First-principles data

Compound & System & Functional & Remark & Result \\
\hline
dimerized (100) face of Si0.5Ge0.5, each dimer carrying OH on its silicon atom and H on its germanium atom, with the OH groups zigzagging from side to side along the row & I atom (bonded to Si of the surface) of reacted SiH2I2 (split into H2ISi (on Ge) and I (on Si)), coverage = 0.82/nm2 & HSE06 ΔSCF on r2SCAN+rVV10 geometries & not checked against measurements; one random arrangement of the alloy; other products may be lower & I 3d5/2 XPS chemical shift referenced to the I atom bonded to Si in the free SiH2I2 molecule -2.39 eV \\
product complex in the MoOCl2 + SiCl4 abstraction channel of the gas-phase MoOCl3 + SiCl3 reaction & triplet state & PBE0-D3(BJ)//ωB97X-D3(BJ) & not checked against measurements & H_rel (298 K, separated reactants as zero) -134.1 kJ/mol \\
breaking of the In-O bond in a cluster model of In2O3, InF2(H2O)-OIn(OH)2(H2O), by HF with H3O⁺ participation in the aqueous phase & microsolvated by 3 additional H2O, c(preassociated etchant) = 1 mol/L, entering ligand first adds to the metal center & ωB97M-V/SMD//B3LYP-D4 & this method missed its lab check; the change with temperature is unreliable; the metal has fewer neighbors than in many solids, so may react far more easily than its film; the metal may hold too few waters; ωB97M-V's barriers on metals are below measured ones; forms with a further bridge, which can be much lower, were left out & ΔG‡(80 °C, largest rise from reactants or any earlier minimum) 47.8 kJ/mol; log10(k_Eyring/s⁻¹) per bond at 80 °C with 1 mol/L pre-associated etchant 5.8 \\
interface model of orthorhombic Hf0.5Zr0.5O2(100) on a-SiO2 & Hf atom (bonded to 5 O at 1.94 to 2.16 Å; 2.3 Å from the defect's centre; 1.1 Å into the orthorhombic Hf0.5Zr0.5O2 from the interface) at an O vacancy (charge 0; 0.6 Å into the amorphous SiO2 from the interface) in a stack & HSE06 ΔSCF & atoms' shifts narrowly missed their lab check; one small model of the interface; the alloy is an ordered stand-in; includes a wider rearrangement of the stack; the frozen core made Hf's shifts 21% too large in test molecules & Hf 4f CLS vs. the same atom with the defect absent -0.49 eV \\
cluster of 4 Au atoms on a MoSe2 monolayer & energetically preferred 3D or upright adsorption geometry & r2SCAN+rVV10 & - & minimum Au–Au distance within the cluster 2.52 Å; shortest bond length to surface Se 2.38 Å; sum of the Bader charges of the cluster atoms -0.24 e; net spin magnetization of the cluster by Hirshfeld partitioning 0.0 Bohr magnetons; binding energy of the cluster to the surface, relative to the free cluster in the same frozen geometry (positive if bound) 2.61 eV \\
α-cristobalite SiO2(101) with 4.9 single silanols per nm² & etch step (*O)SiCl3 + HF(g) → *OH + SiCl3F(g) (HF breaking the last Si-O back bond; once the site has reacted with 2 HCl), 1.63 nm² cell & rev-vdW-DF2//r2SCAN+rVV10 & r2SCAN+rVV10 missed its lab check on barriers & barrier height ΔE‡ above the adsorbed pre-reaction complex 1.56 eV; saddle-point energy relative to the separated-reactant asymptote 0.92 eV; E_a,rev (from adsorbed products) 1.21 eV \\
clean C54-TiSi2(001) & F atom (bonded to C, and to Ti of the surface) of intact adsorbed CH3F, coverage = 0.64/nm2 & RPBE ΔSCF on r2SCAN+rVV10 geometries & its lab check passed, but had no case like this; the thin slab distorts; the surface is metastable, as it has a lower form & F 1s binding energy (referenced to the Fermi level, calibrated to one measured line) 687.59 eV \\
InGaZnO4 (amorphous) & O atom (neighbours Zn at 2.02 Å (which has 4 O), In at 2.15 Å (4 O), In at 2.27 Å (6 O), In at 2.32 Å (3 O); 4.35 Å from the defect) at an O vacancy holding one H (charge 0; as H on metal; the missing O was bonded to 3 In and 1 Zn; nearest metals Zn at 1.8 Å, In at 2.2 Å, In at 2.4 Å, In at 2.4 Å and Ga at 3.7 Å) & LAK on r2SCAN geometries & a learned potential made the glass; it may ionize in a larger cell; this form is never the stable one in HSE06 & site-projected s spin magnetisation (PAW sphere) 0.008 electrons; atomic p spin population (PAW sphere) 0.047 electrons \\
the gas-phase dissociation ZrCl3(NMe2) → ZrCl2(NMe2) + Cl & - & CCSD(T)//ωB97X-D3(BJ) & not checked against measurements & bond dissociation energy at 0 K 5.00 eV \\
monoclinic zirconia & lanthanum-for-zirconium substitution neighboring a vacant oxygen site, charge -2, spin 1/2, on the O site with 3 Zr at a mean 2.09 Å, about C1 symmetry, nucleus: Zr with 7 O at 2.11 to 2.26 Å, 3.27 Å from the atom with the most spin & PBEsol on HSE06 geometries & not checked against measurements & ⁹¹Zr nuclear quadrupole coupling constant (NQCC) -16.4 MHz \\
aminated monoclinic HfO2(001), with 3.8 bridging NH2 and 3.8 bridging OH per nm², after adding 3.8 HF per nm² & one impact of a neutral 50 eV Ar atom, incident along the normal, on a line that passes 0.12 Å from F 0.3 Å above the top and 1.94 Å from Hf 0.8 Å below the top, slab at 0 K, depths below the host's highest atom, negative above it & r2SCAN molecular dynamics & one trajectory, not a mean & distance from the impinging particle to its closest neighbor after 30 fs of simulation time 2.29 Å; distance from the impinging particle to its closest neighbor after 61.1 fs of simulation time 2.05 Å; distance from the impinging particle to its closest neighbor after 97.1 fs of simulation time 2.61 Å; distance from the impinging particle to its closest neighbor after 110.6 fs of simulation time 2.78 Å; distance from the impinging particle to its closest neighbor after 124.1 fs of simulation time 2.68 Å; distance from the impinging particle to its closest neighbor after 151.1 fs of simulation time 3.22 Å \\
antiparallel bilayer of CdCl2 on ZrSe2 with AbC CbA stacking & stacking listed bottom to top, anions in uppercase, layers strained to a common in-plane lattice constant & HSE06-D3(BJ) on r2SCAN+rVV10 geometries & not checked against measurements & change in electrostatic potential from the bottom vacuum to the top vacuum 69.9 mV \\
dissociation of adsorbed HCOOH into adsorbed COOH and H on CO-precovered Ru(10-15) (8.9 CO per nm²) & lateral cell area: 1.35 nm² & harmonic transition-state theory on r2SCAN+rVV10//rev-vdW-DF2 & the same calculation in rev-vdW-DF2 missed its lab check on clean surfaces' barriers; the layer rearranges into a higher form than its reference, and a lower one may exist; the barrier may be too high, as the path starts above the reactants' lowest state; the search may have missed a lower arrangement of the layer & log10 k_fwd (s⁻¹) at 200 °C 8.8; log10 k_fwd (s⁻¹) at 300 °C 9.5; log10 k_fwd (s⁻¹) at 400 °C 10.0; lg(k_rev/s⁻¹) at 300 °C, site-normalised, unit coverages 8.0 \\
H3O⁺-assisted hydrolysis of the Nb–N bond of NbO(OH)2-NHNbO(OH)2 (a model cluster for the oxidized niobium nitride surface) in water & hydrolytic pathway, 1 M etchant, 3 added explicit waters & ωB97M-V/SMD//B3LYP-D4 & this method missed its lab check; the metal has fewer neighbors than in many solids, so may react far more easily than its film; the metal may hold too few waters; ωB97M-V's barriers on metals are below measured ones; forms with a further bridge, which can be much lower, were left out & contribution of the gas-phase electronic energy to Δ‡G at T = 25 °C 4.3 kJ/mol; solvation part of ΔG_act (continuum model, T = 25 °C) 35.6 kJ/mol; ΔZPE‡ at 25 °C -11.1 kJ/mol; thermal enthalpy correction to ΔG‡ (excluding ZPE) at 25 °C 2.4 kJ/mol; entropy term (-TΔS) of the free energy barrier at 25 °C -6.8 kJ/mol \\
initially unpassivated cobalt (0001) surface with chlorine adsorbed to an areal density of 14.3 atoms/nm² & removal of one surface atom as CoCl2(g), A = 0.63 nm² per surface cell & rev-vdW-DF2//r2SCAN+rVV10 & not checked against measurements; a rebuilt layer, which a real surface needn't reach; an upper bound; its electronic state is in doubt & energy required for removal at the least strongly held site found, any ligands being taken from the surface 1.09 eV \\
amorphous In-Zn oxide (In:Zn = 1:5) & Zn atom (bonded to 4 O; 3.57 Å from the defect) at interstitial H (charge -1; as H on metal; nearest metals Zn at 1.7 Å, In at 1.9 Å, Zn at 2.7 Å, Zn at 2.8 Å and Zn at 3.0 Å) & DFT-r2SCAN & such values missed their lab check; a learned potential made the glass; usually not the lowest form at this charge; includes a lasting rearrangement of the glass & C_Q (e²qQ/h) of ⁶⁷Zn 31.0 MHz; η_Q 0.67 \\